First-principles data

According to r²SCAN, rhombohedral YTi$_{6}$Sn$_{4}$ [#166] has an E$_{f}$ of -0.50 eV/atom.

At the r2SCAN+rVV10 level, monoclinic CsRbVS$_{3}$ [#12] shows an E(VB) − E(VB−1) of 1.25 eV.

According to r2SCAN+rVV10, orthorhombic Ba$_{3}$In$_{8}$Bi$_{3}$ [#71] has a barium 5p occupation number per atom of 6.0, a centroid of the occupied Ba 5p PDOS (E$_{F}$ = 0) of -14.10 eV, an indium 5s occupation number per atom of 1.2, a centroid of the occupied In 5s PDOS (E$_{F}$ = 0) of -5.52 eV, an indium 5p occupation number per atom of 2.2 and a centroid of the occupied In 5p PDOS (E$_{F}$ = 0) of -2.85 eV.

According to r2SCAN+rVV10, orthorhombic SrHgGeS$_{4}$ [#40] has a m*$_{DOS}$ (electrons) of 0.87 m₀, an effective density of states at the conduction band edge at 300 K of 2e+19 per cm³, an energy separation between the two lowest conduction bands of 0.43 eV, a hole mass of 0.75 m₀, a hole density-of-states effective mass of 0.98 m₀ and a valence-band effective DOS at 300 K of 2.4e+19 per cm³.

At the r²SCAN level, Y3Ru2Ga3 [Cmcm] shows a volume of 20.2 Å^3/atom.

According to r²SCAN, Rb5YbO4 [Pmmn] has a nearest-neighbour Yb–O distance of 2.12 angstrom and a nearest-neighbour Rb–O distance of 2.79 angstrom.

At the r2SCAN+rVV10 level, orthorhombic C$_{4}$H$_{2}$BrIN$_{2}$ [#62] shows a m*$_{DOS}$ (electrons) of 5.1 m₀, an effective density of states at the conduction band edge at 300 K of 2.9e+20 per cm³, an energy separation between the two lowest conduction bands of 0.00 eV, a hole mass of 1.2 m₀, a hole density-of-states effective mass of 1.7 m₀ and a valence-band effective DOS at 300 K of 5.6e+19 per cm³.

According to r2SCAN+rVV10, tetragonal RbMnAs [#129] has an E$_{f}$ of -0.66 eV/atom.

At the r²SCAN level, tetragonal Ca$_{2}$ScPd$_{3}$ [#123] shows an imaginary part of the dielectric constant due to interband transitions at 0.5 eV of 44, an imaginary part of the dielectric constant due to interband transitions at 0.75 eV of 51, an imaginary part of the dielectric constant due to interband transitions at 1 eV of 36, an imaginary part of the dielectric constant due to interband transitions at 1.25 eV of 26, an imaginary part of the dielectric constant due to interband transitions at 1.5 eV of 14 and an imaginary part of the dielectric constant due to interband transitions at 2 eV of 6.8.

According to r²SCAN, monoclinic Zn$_{4}$SiS$_{6}$ [#9] has a nearest-neighbour Si–S distance of 2.09 angstrom and a nearest-neighbour Zn–S distance of 2.34 angstrom.

At the r²SCAN level, orthorhombic Sc$_{6}$Ag$_{5}$In [#65] shows a hyperbolic bandwidth of 0.00 eV and an average interband ε₂ between 800 and 2500 nm of 18.

At the r²SCAN level, Y3Pd2Zn [P-3m1] shows an Y-4d N(E$_{F}$) per eV per Y atom of 0.70, a Pd-4d N(E$_{F}$) per eV per Pd atom of 0.21 and a Zn-3d N(E$_{F}$) per eV per Zn atom of 0.010.

According to r²SCAN, monoclinic MgRh$_{4}$Ir$_{3}$ [#12] has a reflectivity for light of wavelength 450 nm of 72 %, a reflectivity for light of wavelength 550 nm of 77 %, a reflectivity for light of wavelength 633 nm of 78 % and a reflectivity for light of wavelength 650 nm of 78 %.

According to r²SCAN, orthorhombic Cu$_{2}$SiSe$_{3}$ [#44] has an imaginary part of the dielectric constant due to interband transitions at 0.5 eV of 2.7, an imaginary part of the dielectric constant due to interband transitions at 0.75 eV of 3.7, an imaginary part of the dielectric constant due to interband transitions at 1 eV of 5.5, an imaginary part of the dielectric constant due to interband transitions at 1.25 eV of 4.4, an imaginary part of the dielectric constant due to interband transitions at 1.5 eV of 3.2 and an imaginary part of the dielectric constant due to interband transitions at 2 eV of 2.4.

According to HSE06, orthorhombic Bi$_{2}$SnO$_{5}$ [#62] has a theoretical band gap E$_{g}$ of 2.55 eV.

According to r²SCAN, hexagonal La$_{3}$Mg$_{3}$IrAu$_{2}$ [#189] has an imaginary part of the dielectric constant due to interband transitions at 3 eV of 9.9 and an imaginary part of the dielectric constant due to interband transitions at 5 eV of 6.8.

At the r2SCAN+rVV10 level, rhombohedral NaGaSn$_{2}$Br$_{6}$ [#146] shows an average electron effective mass of 1.10 m₀.

According to r2SCAN+rVV10 shifted to the HSE06 gap, monoclinic HfSnS$_{4}$ [#10] has a long-wavelength limit of the optical refractive index n$_{∞}$ of 2.76, a high-frequency relative permittivity of 7.61, an index of refraction at 589 nm of 3.24, a zero-frequency electronic birefringence Δn(0) of 0.380, a 589 nm birefringence of 0.992 and a direct absorption edge (α = 1 μm⁻¹) of 1.87 eV.

According to r²SCAN, tau-boride Ti$_{3}$Ni$_{20}$B$_{6}$ has a CIELAB lightness L* of 81, a CIELAB red-green coordinate a* of 3, a CIE 1976 b* coordinate of 1 and a C* (CIELAB color) of 3.

According to HSE06, Ac2O2Te [I4/mmm] has a theoretical band gap E$_{g}$ of 2.94 eV.

According to r2SCAN+rVV10, monoclinic SrTe$_{2}$ [#15] has an electric field gradient (EFG) V$_{zz}$ at strontium nuclei of 0.69 ×10²¹ V/m², a quadrupole asymmetry parameter for strontium of 0.87, an abs(C$_{Q}$) for Sr of 5.08 MHz, a highest-frequency Sr NQR line of 0.792 MHz, an electric field gradient (EFG) V$_{zz}$ at tellurium nuclei of 75.4 ×10²¹ V/m² and a quadrupole asymmetry parameter for tellurium of 0.13.

At the r²SCAN level, cubic Ba$_{12}$MgAg$_{6}$ [#204] shows an E$_{f}$ of -0.17 eV/atom.

At the HSE06 level, Na2TlCeBr6 [R3] shows a theoretical band gap E$_{g}$ of 4.56 eV.

At the r2SCAN+U shifted to the HSE06 gap level, brownmillerite Sr$_{2}$Fe$_{2}$O$_{5}$ [#46] shows a long-wavelength limit of the optical refractive index n$_{∞}$ of 2.04, a high-frequency relative permittivity of 4.15, an index of refraction at 589 nm of 2.12, a zero-frequency electronic birefringence Δn(0) of 0.041, a 589 nm birefringence of 0.048 and an Abbe number V$_{d}$ of 17.

At the r²SCAN level, hexagonal MnPtAl [#194] shows a volume scaling exponent of the magnetic moment of 0.39 and a bulk modulus B of 151 GPa.

According to HSE06, orthorhombic Rb$_{2}$NiS$_{2}$ [#71] has a theoretical E$_{g}$^dir of 3.10 eV and a theoretical band gap including spin-orbit coupling of 2.64 eV.

According to r²SCAN, monoclinic Ca$_{8}$Au$_{2}$Zn [#8] has a volume of 32.5 Å^3/atom.

At the r²SCAN level, rhombohedral TlZnGaO$_{4}$ [#160] shows a gallium 4s occupation number per atom of 0.5, a centroid of the occupied Ga 4s PDOS (E$_{VBM}$ = 0) of -5.92 eV, a gallium 4p occupation number per atom of 0.8, a centroid of the occupied Ga 4p PDOS (E$_{VBM}$ = 0) of -3.87 eV, an oxygen 2p occupation number per atom of 5.0 and a centroid of the occupied O 2p PDOS (E$_{VBM}$ = 0) of -2.53 eV.

According to r²SCAN, trigonal Fe$_{7}$Co$_{2}$ [#164] has a N(E$_{F}$) of 0.33 per eV per atom.

According to r2SCAN+rVV10, NaSnBr3 [No. 36] has an E$_{hull}$ of 51 meV/atom, a cohesive energy of the solid of 2.98 eV/atom, a density of 4.01 g/cm³ and a formation energy per atom including spin-orbit coupling of -1.160 eV/atom.

According to r²SCAN, cubic TiFeRuGe [#216] has a K$_{0}$ of 237 GPa.

At the r2SCAN + spin-orbit coupling level, InTa7O19 [P-6c2] shows a r2SCAN+SOC band gap of 2.59 eV.